DFT (r2SCAN) gives AlY6Sb2 (10-10) in P-62m (14.1 Å film) a mean nearest-neighbour distance of 3.077 Å, a slab thickness d between the centres of the outermost atoms of 12.17 Å and a shortest nearest-neighbor distance of 3.005 Å.
DFT (r2SCAN) gives ordered Ta0.5Nb0.5C (11-20) in R3m (6.2 Å film) a mean nearest-neighbour distance of 2.083 Å, a slab thickness d between the centres of the outermost atoms of 4.681 Å and a shortest nearest-neighbor distance of 2.037 Å.
DFT (PBEsol) gives a (101) film of FeAu4 (about 8 Å thick ({551} on the underlying cubic axes), with Hg for the outermost Au) a mean nearest-neighbour distance of 2.687 Å, a distance between the outermost atomic planes of 8.165 Å and a shortest interatomic distance between a substituted site and the remainder of the film of 2.765 Å.
DFT (r2SCAN) gives GaIn5Sb6 (100) in C2 (6.8 Å film) a mean nearest-neighbour distance of 2.773 Å, a slab thickness d between the centres of the outermost atoms of 5.194 Å and a shortest nearest-neighbor distance of 2.693 Å.